{"compound": "bare diamond(100), with symmetric dimers (2×1)", "system": "C atom (in CH3; bonded to 3 H, and to C of the surface) of reacted SiMe3(NMe2) (split into C4H12NSi (on C) and CH3 (on C)), coverage 0.99 per nm²", "method": "r2SCAN on r2SCAN+rVV10 geometries", "remark": "other products may be lower", "Q_Bader of C (ground state) [e]": -0.01, "QTAIM charge of C in the presence of the core hole, including the hole's charge [e]": -1.15, "Bader electron gain ΔN of the adsorbate in response to core ionization (overestimates the transferred charge)": 0.62}
{"compound": "bare Ru(0001) surface", "system": "C atom (bonded to 3 H and O) of intact adsorbed Hf(MeCp)2Me(OMe), coverage 0.63 × 10¹⁴ cm⁻²", "method": "r2SCAN on r2SCAN+rVV10 geometries", "remark": "partly dissociated, with a bond stretched by over 18%; at best metastable, as a reacted form is lower", "Q_Bader of C (ground state) [e]": 0.47, "QTAIM charge of C in the presence of the core hole, including the hole's charge [e]": -0.58, "Bader electron gain ΔN of the adsorbate in response to core ionization (overestimates the transferred charge)": 0.57}
{"compound": "bare Cu(100)", "system": "C atom (in C2H5; bonded to 3 H and C) of the adsorbed product of the step ZnEt2 → ZnEt* + Et*, coverage 0.99 per nm²", "method": "r2SCAN on r2SCAN+rVV10 geometries", "remark": "the product may have lower forms", "Q_Bader of C (ground state) [e]": 0.01, "QTAIM charge of C in the presence of the core hole, including the hole's charge [e]": -1.11, "Bader electron gain ΔN of the adsorbate in response to core ionization (overestimates the transferred charge)": 0.51}
{"compound": "OH-terminated α-cristobalite SiO2(101) bearing 4.9 single Si–OH groups per square nanometer", "system": "C atom (in a molecule with no bond to the surface; bonded to 2 H, O and C; one of 3 alike) of intact adsorbed B(OEt)3, coverage 0.61 × 10¹⁴ cm⁻²", "method": "r2SCAN on r2SCAN+rVV10 geometries", "Q_Bader of C (ground state) [e]": 0.41, "QTAIM charge of C in the presence of the core hole, including the hole's charge [e]": -0.58, "Bader electron gain ΔN of the adsorbate in response to core ionization (overestimates the transferred charge)": 0.06}
{"compound": "(111) facet of In2O3 in the bixbyite structure, hydroxylated to 3.4 bridging OH per nm²", "system": "C atom (in C2H3O2; bonded to 3 H and C) of the adsorbed product of the step OH* + AcOH → OAc* + H2O, coverage 0.56 × 10¹⁴ cm⁻²", "method": "r2SCAN on r2SCAN+rVV10 geometries", "remark": "the product may have lower forms", "Q_Bader of C (ground state) [e]": -0.03, "QTAIM charge of C in the presence of the core hole, including the hole's charge [e]": -1.09, "Bader electron gain ΔN of the adsorbate in response to core ionization (overestimates the transferred charge)": 0.14}
{"compound": "bare m-HfO2(001) surface", "system": "C atom (in C6H16NSi; bonded to 3 H and C; one of 4 alike) of reacted SiH3(NiPr2) (split into C6H16NSi (on Hf and O) and H (on Hf)), coverage 0.95 × 10¹⁴ cm⁻²", "method": "r2SCAN on r2SCAN+rVV10 geometries", "remark": "the surface is metastable, as it has a lower form; other products may be lower", "Q_Bader of C (ground state) [e]": -0.01, "QTAIM charge of C in the presence of the core hole, including the hole's charge [e]": -1.11, "Bader electron gain ΔN of the adsorbate in response to core ionization (overestimates the transferred charge)": 0.09, "full span of initial-state C 1s XPS shifts within the set of like atoms (highest − lowest) [eV]": 0.21}
{"compound": "bare Co(0001) surface", "system": "C atom (in C5MoO5; bonded to O and Mo; one of 3 alike) of the adsorbed product of the step Mo(CO)6 → Mo(CO)5* + CO*, coverage 1.19 × 10¹⁴ cm⁻²", "method": "r2SCAN on r2SCAN+rVV10 geometries", "remark": "the product may have lower forms", "Q_Bader of C (ground state) [e]": 0.91, "QTAIM charge of C in the presence of the core hole, including the hole's charge [e]": 0.27, "ground-state local spin moment of C [μ_B]": 0.01, "local spin moment of C in the presence of the core hole [μ_B]": 0.17, "Bader electron gain ΔN of the adsorbate in response to core ionization (overestimates the transferred charge)": 0.95, "full span of initial-state C 1s XPS shifts within the set of like atoms (highest − lowest) [eV]": 0.28}
{"compound": "dimerized Si(100) (2×1) fully covered by OH/H pairs, one per dimer, with the OH groups in line along one side of the row", "system": "C atom (in a molecule with no bond to the surface; bonded to 3 H and N; one of 2 alike) of intact adsorbed 1,3-dimethylimidazol-2-ylidene, coverage 0.85 × 10¹⁴ cm⁻²", "method": "r2SCAN on r2SCAN+rVV10 geometries", "remark": "the surface is metastable, as it has a lower form; at best metastable, as a reacted form is lower", "Q_Bader of C (ground state) [e]": 0.33, "QTAIM charge of C in the presence of the core hole, including the hole's charge [e]": -0.76, "Bader electron gain ΔN of the adsorbate in response to core ionization (overestimates the transferred charge)": 0.07, "full span of initial-state C 1s XPS shifts within the set of like atoms (highest − lowest) [eV]": 0.19}
{"compound": "hydroxylated hexagonal La2O3(0001), with 10.0 OH per nm²", "system": "C atom (in C2H6AlO; bonded to 2 H, C and Al) of the adsorbed product of the step O-AlEt2* + H2O → O-AlEt(OH)* + C2H6 (earlier: AlEt3 monomer binds at O-H and loses Et as C2H6), coverage 0.83 per nm²", "method": "r2SCAN on r2SCAN+rVV10 geometries", "remark": "one of several forms of this termination; the surface is metastable, as it has a lower form; the product may have lower forms; a little less sure, as it converged slowly", "QTAIM charge of C in the presence of the core hole, including the hole's charge [e]": -1.29, "Bader electron gain ΔN of the adsorbate in response to core ionization (overestimates the transferred charge)": 0.12}
{"compound": "Ir(111) with one fcc-bound O atom per four top-layer Ir atoms (2×2 periodicity)", "system": "C atom (bonded to O and Co; one of 4 alike) of intact adsorbed dicobalt hexacarbonyl tert-butylacetylene, coverage 0.98 × 10¹⁴ cm⁻²", "method": "r2SCAN on r2SCAN+rVV10 geometries", "remark": "at best metastable, as a reacted form is lower; a charge-transfer final state, so the main line may lie higher", "QTAIM charge of C in the presence of the core hole, including the hole's charge [e]": 0.35, "Bader electron gain ΔN of the adsorbate in response to core ionization (overestimates the transferred charge)": 0.88}
{"compound": "bare W(110) surface", "system": "C atom (in C8H21N2Si; bonded to 3 H and C; one of 3 alike) of reacted SiH2(NEt2)2 (split into C8H21N2Si (on W) and H (on W)), coverage 0.67 × 10¹⁴ cm⁻²", "method": "r2SCAN on r2SCAN+rVV10 geometries", "remark": "other products may be lower; the hole is probably overscreened in this small cell; a charge-transfer final state, so the main line may lie higher", "QTAIM charge of C in the presence of the core hole, including the hole's charge [e]": -1.10, "Bader electron gain ΔN of the adsorbate in response to core ionization (overestimates the transferred charge)": 0.57}
{"compound": "bare AlN(10-10)", "system": "C atom (bonded to 3 H and C; 2.4 Å above the adsorbate-free surface's top heavy atom; one of 2 alike) of intact adsorbed AlEt3, coverage 1.08 per nm²", "method": "r2SCAN on r2SCAN+rVV10 geometries", "remark": "partly dissociated, with a bond stretched by over 18%; at best metastable, as a reacted form is lower", "Q_Bader of C (ground state) [e]": -0.02, "QTAIM charge of C in the presence of the core hole, including the hole's charge [e]": -1.11, "Bader electron gain ΔN of the adsorbate in response to core ionization (overestimates the transferred charge)": 0.15, "full span of initial-state C 1s XPS shifts within the set of like atoms (highest − lowest) [eV]": 0.13}
{"compound": "bare Al(111)", "system": "C atom (in C3NiO3; bonded to O and Ni; one of 3 alike) of the adsorbed product of the step Ni(CO)4 → Ni(CO)3* + CO*, coverage 0.91 per nm²", "method": "r2SCAN on r2SCAN+rVV10 geometries", "remark": "the product may have lower forms", "Q_Bader of C (ground state) [e]": 0.89, "QTAIM charge of C in the presence of the core hole, including the hole's charge [e]": 0.21, "Bader electron gain ΔN of the adsorbate in response to core ionization (overestimates the transferred charge)": 0.92}
{"compound": "β-Si3N4(10-10) slab terminated by 4.5 NH2 and 4.5 NH per square nanometer of surface", "system": "C atom (bonded to 3 H and In; C-In 2.19 Å) of intact adsorbed InMe3, coverage 0.76 × 10¹⁴ cm⁻²", "method": "r2SCAN on r2SCAN+rVV10 geometries", "Q_Bader of C (ground state) [e]": -0.42, "QTAIM charge of C in the presence of the core hole, including the hole's charge [e]": -1.19, "Bader electron gain ΔN of the adsorbate in response to core ionization (overestimates the transferred charge)": 0.09}
{"compound": "bare Cu2O (111) substrate", "system": "C atom (bonded to H and 2 C; one of 5 alike) of intact adsorbed aniline, coverage 0.81 × 10¹⁴ cm⁻²", "method": "r2SCAN on r2SCAN+rVV10 geometries", "remark": "another termination may be more stable; the surface is metastable, as it has a lower form; includes a rearrangement of the slab; less sure, as electrons probably drifted into a level that the hole pulls down", "QTAIM charge of C in the presence of the core hole, including the hole's charge [e]": -1.24, "Bader electron gain ΔN of the adsorbate in response to core ionization (overestimates the transferred charge)": 0.28}
{"compound": "clean NiSi(010) slab (Miller indices referred to the Pnma cell with b shortest)", "system": "C atom (bonded to 3 H and N; one of 6 alike) of intact adsorbed ZrCp(NMe2)3, coverage 0.44 × 10¹⁴ cm⁻²", "method": "r2SCAN on r2SCAN+rVV10 geometries", "remark": "the thin slab distorts; the surface is metastable, as it has a lower form; partly dissociated, with a bond stretched by over 18%; a charge-transfer final state, so the main line may lie higher", "QTAIM charge of C in the presence of the core hole, including the hole's charge [e]": -0.77, "Bader electron gain ΔN of the adsorbate in response to core ionization (overestimates the transferred charge)": 0.55}